Calculated properties

| compound | space group | method | mass per unit volume [g/cm3] | cohesion energy [eV/atom] | density of states at the Fermi energy [per eV per atom] |
|---|---|---|---|---|---|
| tetragonal CrAl2 | I4/mmm, #139 | r²SCAN | 4.16 | 3.69 | 0.204 |